Calculated properties

We ran r²SCAN on Ac2TlK3O6 (C2/m, No. 12) and found that its hole effective mass along [010] is 2.9 m_0, its hole effective mass at 2° from the a axis is 3.0 m_0 and its effective hole mass along a direction tilted 2° from the normal to the a–b plane is 12 m_0.
When WFe2O6 (Pbcn, No. 60) is calculated with r2SCAN+U, the average volume of iron atoms by Bader partitioning is 7.6 Å^3, the average volume of tungsten atoms by Bader partitioning is 8.5 Å^3 and the average volume of oxygen atoms by Bader partitioning is 11.9 Å^3.